DFT results

At the rev-vdW-DF2 level, nitrogen incorporated at one Al lattice site 5.7 Å beneath the NiAl(100) surface (Al-terminated) (N relaxes off the site) (remark: this method missed its lab check on pure metals; the clean slab may be magnetic; run without spin, though it may be magnetic) shows an E_form(N_Al) with respect to NH₃(g) − 3/2 H₂(g) and solid Al of 4.15 eV.
According to BEEF-vdW on rescaled rev-vdW-DF2 geometries, substitutional Pd at the Si site 4.9 Å below the Ni/Si-terminated NiSi(111) surface (axes b < a < c) (remark: the same calculation in rev-vdW-DF2 missed its lab check on pure metals) has a Pd-for-Si substitution energy vs. solid palladium and silicon of 1.19 eV.
According to r2SCAN+rVV10 on rescaled rev-vdW-DF2 geometries, oxygen replacing one host atom in the outermost plane of the iridium (100) surface (O relaxes off the site) (remark: the same calculation in rev-vdW-DF2 missed its lab check on pure metals; the real surface reconstructs, unlike this one; metastable, as the impurity lies lower away from the site) has a substitution energy of O for Ir (O referenced to gas-phase H₂O minus H₂, Ir to solid Ir) of 1.00 eV and a segregation energy ΔE_seg referenced to a like site 3.8 Å beneath the surface (negative values favour this site) of -3.41 eV.
At the BEEF-vdW on rescaled rev-vdW-DF2 geometries level, the W(110) slab with a single Hf-for-W substitution at 4.4 Å depth (remark: the same calculation in rev-vdW-DF2 missed its lab check on pure metals) shows a Hf-for-W substitution energy vs. solid hafnium and tungsten of -0.25 eV.
According to rev-vdW-DF2, W_Si in δ-Ni₂Si(100) (Ni termination, depth 3.5 Å) (axes b < a < c) (remark: this method missed its lab check on pure metals; the clean slab may be magnetic; metastable, as a structure with a displaced host atom lies lower) has a W-for-Si substitution energy vs. solid tungsten and silicon of 2.66 eV.
According to BEEF-vdW on rescaled rev-vdW-DF2 geometries, C_Ti defect at a depth of 1.0 Å in Si-terminated C49-TiSi₂(021) (axes a < c < b, C relaxes off the site) (remark: the same calculation in rev-vdW-DF2 missed its lab check on pure metals; the real surface would probably be partly covered by its own adatoms; metastable, as a structure with a displaced host atom lies lower) has a substitution energy E_subst with CH₄ gas minus 2 H₂ as the C source and solid Ti as the Ti sink of 4.68 eV and a segregation energy ΔE_seg referenced to a like site 4.5 Å beneath the surface (negative values favour this site) of -1.00 eV.
At the RPBE on rescaled rev-vdW-DF2 geometries level, the As_Mo defect 2.4 Å beneath the Si-terminated (110) surface of Mo₃Si (remark: the same calculation in rev-vdW-DF2 missed its lab check on pure metals) shows an E_form(As_Mo) with respect to AsH₃(g) − 3/2 H₂(g) and solid Mo of 1.52 eV and a segregation energy ΔE_seg referenced to a like site 4.1 Å beneath the surface (negative values favour this site) of 0.10 eV.
At the rev-vdW-DF2 level, In in place of one Ru atom in the top plane of the Ru(10-10) surface (remark: this method missed its lab check on pure metals) shows an E_form(In_Ru) with respect to InH₃(g) − 3/2 H₂(g) and solid Ru of -3.55 eV and a segregation energy ΔE_seg referenced to a like site 4.6 Å beneath the surface (negative values favour this site) of -2.57 eV.
According to rev-vdW-DF2, a ferromagnetic Co(0001) slab with one Ni-for-Co substitution 4.0 Å below the surface (remark: this method missed its lab check on pure metals) has a substitution energy (Ni taken from ferromagnetic solid Ni, Co returned to ferromagnetic solid Co) of -0.06 eV.
At the rev-vdW-DF2 level, B_Co in CoSi(100) (Co/Si-terminated, site depth 0.9 Å) (B relaxes off the site) (remark: this method missed its lab check on pure metals; the clean slab may be magnetic) shows an E_f(B_Co) vs. BH₃(g) − 3/2 H₂(g) and FM solid Co of 1.27 eV.
At the rev-vdW-DF2 level, F in place of one Al atom 4.0 Å below the Al-terminated Al3Ti(110) surface (remark: this method missed its lab check on pure metals) shows an incorporation energy of F in place of Al (F supplied by gaseous HF minus ½ H₂, displaced atom going to crystalline Al) of 1.55 eV.
At the r2SCAN+rVV10 on rescaled rev-vdW-DF2 geometries level, carbon incorporated at one Al lattice site 1.1 Å beneath the Al₃Ta(110) surface (Al-terminated) (C relaxes off the site) (remark: the same calculation in rev-vdW-DF2 missed its lab check on pure metals) shows a substitution energy E_subst with CH₄ gas minus 2 H₂ as the C source and solid Al as the Al sink of 4.02 eV and a segregation energy ΔE_seg referenced to a like site 4.0 Å beneath the surface (negative values favour this site) of 0.46 eV.
According to rev-vdW-DF2, Zn in place of one Mo atom 0.7 Å below the stepped Mo(321) surface (remark: this method missed its lab check on pure metals) has a Zn-for-Mo substitution energy vs. solid zinc and molybdenum of -0.48 eV and a segregation energy ΔE_seg referenced to a like site 4.0 Å beneath the surface (negative values favour this site) of -1.02 eV.
At the r2SCAN+rVV10 on rescaled rev-vdW-DF2 geometries level, carbon replacing one host atom in the outermost plane of the palladium (111) surface (C relaxes off the site) (remark: the same calculation in rev-vdW-DF2 missed its lab check on pure metals) shows a substitution energy E_subst with CH₄ gas minus 2 H₂ as the C source and solid Pd as the Pd sink of 2.27 eV and a segregation energy ΔE_seg referenced to a like site 4.5 Å beneath the surface (negative values favour this site) of -0.52 eV.
At the rev-vdW-DF2 level, the O_Ti point defect 1.3 Å beneath the Al-terminated (110) surface of γ-TiAl (indices of the four-atom cell, O relaxes off the site) (remark: this method missed its lab check on pure metals) shows a substitution energy of O for Ti (O referenced to gas-phase H₂O minus H₂, Ti to solid Ti) of -0.52 eV and a segregation energy ΔE_seg referenced to a like site 4.2 Å beneath the surface (negative values favour this site) of -0.54 eV.
According to rev-vdW-DF2, platinum incorporated at one Si lattice site 0.4 Å beneath the ZrSi₂(021) surface (Si-terminated) (axes c < a < b, Pt relaxes off the site) (remark: this method missed its lab check on pure metals) has a Pt-for-Si substitution energy vs. solid platinum and silicon of -1.07 eV and a segregation energy ΔE_seg referenced to a like site 5.3 Å beneath the surface (negative values favour this site) of -1.02 eV.